Simulation summary

## Sn2In2Au7Ag (space group I4/mmm, no. 139)
DFT (r2SCAN) results
nearest neighbours (Au–In): 2.68 Å
nearest neighbours (Ag–Au): 2.81 Å
nearest neighbours (Au–Au): 2.81 Å
nearest neighbours (Au–Sn): 2.82 Å

## Mg6PdCu2 (space group Immm)
DFT (r2SCAN) results
nearest neighbours (Cu–Cu): 2.38 Å
nearest neighbours (Mg–Cu): 2.59 Å
nearest neighbours (Mg–Pd): 2.76 Å

## SrAu3Be (space group P4/nmm)
DFT (r2SCAN) results
nearest neighbours (Au–Be): 2.27 Å
nearest neighbours (Sr–Au): 3.26 Å

## UAg2Rb2Te4 (space group C2/m, no. 12)
r2SCAN+rVV10 results
nearest neighbours (Ag–Te): 2.81 Å
nearest neighbours (U–Te): 3.07 Å
nearest neighbours (Rb–Te): 3.62 Å

## SrGe2B2O8 (space group Pnma, no. 62)
DFT (r2SCAN) results
nearest neighbours (B–O): 1.45 Å
nearest neighbours (Ge–O): 1.74 Å
nearest neighbours (Sr–O): 2.52 Å

## CrV2Se4S2 (space group P3m1)
r2SCAN+rVV10 results
nearest neighbours (Cr–S): 2.38 Å
nearest neighbours (V–Se): 2.48 Å

## TlBe2Zr2 (space group Cmmm, no. 65)
DFT (r2SCAN) results
nearest neighbours (Be–Be): 2.12 Å
nearest neighbours (Be–Tl): 2.57 Å
nearest neighbours (Zr–Be): 2.67 Å

## Zn9Hf2La (space group R-3m, no. 166)
DFT (r2SCAN) results
nearest neighbours (Zn–Zn): 2.55 Å
nearest neighbours (Hf–Zn): 2.96 Å
nearest neighbours (La–Zn): 3.04 Å

## FrSiH3 (space group Pnma, no. 62)
DFT (r2SCAN) results
nearest neighbours (Si–H): 1.53 Å
nearest neighbours (Fr–H): 3.18 Å

## MgCuGe2O6 (space group C2/c, no. 15)
r2SCAN+U results
nearest neighbours (Ge–O): 1.70 Å
nearest neighbours (Cu–O): 1.95 Å
nearest neighbours (Mg–O): 1.99 Å

## Pb2Mo(PO4)(P2O7) (space group P21/c)
r2SCAN+U results
nearest neighbours (P–O): 1.51 Å
nearest neighbours (Mo–O): 2.09 Å
nearest neighbours (Pb–O): 2.38 Å

## Fr2EuBr4 (space group I4/mmm)
r2SCAN+rVV10 results
nearest neighbours (Eu–Br): 2.91 Å
nearest neighbours (Fr–Br): 3.60 Å

## WHCl6 (space group P-1, no. 2)
r2SCAN+U+rVV10 results
nearest neighbours (H–Cl): 1.56 Å
nearest neighbours (W–Cl): 2.28 Å

## TaHfC (space group Pnma, no. 62)
DFT (r2SCAN) results
nearest neighbours (Ta–C): 2.17 Å
nearest neighbours (Hf–C): 2.25 Å

## ZnRu5Zr2Si2 (space group P4/mbm, no. 127)
DFT (r2SCAN) results
nearest neighbours (Ru–Si): 2.33 Å
nearest neighbours (Ru–Zn): 2.65 Å
nearest neighbours (Zr–Si): 2.71 Å

## Rb2Mo3O12Se (space group P63, no. 173)
DFT (r2SCAN) results
nearest neighbours (Mo–O): 1.71 Å
nearest neighbours (Se–O): 1.71 Å
nearest neighbours (Rb–O): 2.91 Å

## Mo3Ti (space group Fm-3m, no. 225)
DFT (r2SCAN) results
nearest neighbours (Mo–Mo): 2.72 Å
nearest neighbours (Ti–Mo): 2.72 Å

## ScAuBa2O6 (space group Fm-3m, no. 225)
DFT (r2SCAN) results
nearest neighbours (Au–O): 2.01 Å
nearest neighbours (Sc–O): 2.09 Å
nearest neighbours (Ba–O): 2.90 Å

## Ni9Ca2Sr (space group R-3m, no. 166)
DFT (r2SCAN) results
nearest neighbours (Ni–Ni): 2.41 Å
nearest neighbours (Ca–Ni): 2.89 Å
nearest neighbours (Sr–Ni): 2.90 Å

## Zn3Cs2Se4 (space group Ibam, no. 72)
r2SCAN+rVV10 results
nearest neighbours (Zn–Se): 2.45 Å
nearest neighbours (Cs–Se): 3.64 Å

## Al2GaLa2Si (space group P-6m2, no. 187)
DFT (r2SCAN) results
nearest neighbours (Al–Si): 2.48 Å
nearest neighbours (Ga–Al): 2.48 Å
nearest neighbours (La–Al): 3.33 Å

## Y2Hf3Ge4 (space group P41212)
DFT (r2SCAN) results
nearest neighbours (Hf–Ge): 2.70 Å
nearest neighbours (Y–Ge): 2.89 Å

## TaGaMg2N4 (space group Pmn21, no. 31)
DFT (r2SCAN) results
nearest neighbours (Ta–N): 1.93 Å
nearest neighbours (Ga–N): 1.96 Å
nearest neighbours (Mg–N): 2.06 Å

## Al4LaSr (space group F-43m, no. 216)
DFT (r2SCAN) results
nearest neighbours (Al–Al): 2.88 Å
nearest neighbours (La–Al): 3.39 Å
nearest neighbours (Sr–Al): 3.39 Å